Calculations on CdPbO₂ (P4mm, #99) (P = 1 GPa) with r²SCAN+rVV10 yield a calculated Eg of 1.8 eV.
Calculations on a two-dimensional crystal of ordered Sn₀.₅Si₀.₅SSe with PBEsol (remark: doubtful: the gap is so narrow that the bands may be crossed or inverted) yield a calculated Eg of 0.1 eV.
Calculations on CsCl-type CsI (Pm-3m, #221) (-3.6% equibiaxial strain in (110)) with PBE yield a calculated Eg of 3.7 eV. Experimentally, unstrained CsI (Pm-3m) has a band gap of 6.2 eV.
With PBE0@PBE, we obtain for HfPtS₄ (P2/m, #10) (-1.2% equibiaxial strain in (100)) a calculated Eg of 1.9 eV.